Calculated properties

Within DFT (PBEsol), tetragonal LuCoPO in No. 129 is found to have a lowest ω_opt(Γ) (< 0 if imaginary) of 71.29 cm-1. monoclinic Zr-Ag-In compound ZrAg2In in No. 10 was studied in BEEF-vdW, where its volume per atom equals 21.2 A^3/atom. InAl4Sb5 in Imm2 (+1.5% biaxial strain in the (001) plane) was studied in mTASK, where its calculated E_g^dir equals 2.170 eV. Within DFT (PBEsol), trigonal Mg4Zn4S7Se in No. 156 is found to have a volume per atom of 21.2 A^3/atom. MgO in Fm-3m (+2% uniaxial strain along [001], other dimensions held) was studied in DFT (r2SCAN), where its mean nearest-neighbor separation equals 2.097 Å, its minimum distance from O to its nearest neighbors equals 2.097 Å and its largest O–ligand distance in the first coordination shell equals 2.139 Å. Gd2Si2O7 in C2/m (at 10 GPa) was studied in DFT (r2SCAN), where its lowest ω_opt(Γ) (< 0 if imaginary) equals 67.83 cm-1. Sc2Mn3Sn in C2/m was studied in PET-OMat-S (machine-learned potential), where its volume per atom equals 16.9 A^3/atom. C15 TaV2 (uniaxial strain ∥ [110]: -2%) was studied in DFT (PBEsol) (remark: without LO-TO splitting), where its highest optical phonon frequency at Γ equals 375 cm-1. Within DFT (PBEsol), tetragonal V-Co-Al compound VCo3Al2 in No. 123 (uniaxial strain ∥ [001]: -1.2%) (remark: without LO-TO splitting) is found to have a highest optical phonon frequency at Γ of 379 cm-1. Within DFT (r2SCAN), Cu2Ge4Sb5As in Cm is found to have an average distance between As and its 4 nearest neighbours of 2.406 Å and an average distance between Sb and its 4 nearest neighbours of 2.633 Å. Within DFT (PBEsol), rhombohedral Hg4SSe3 in No. 160 is found to have an E_f of -0.20 eV/atom. trigonal indium aluminum nitride InAl2N3 in No. 164 (under 3 GPa) was studied in DFT (r2SCAN) (remark: without LO-TO splitting), where its highest optical phonon frequency at Γ equals 740 cm-1.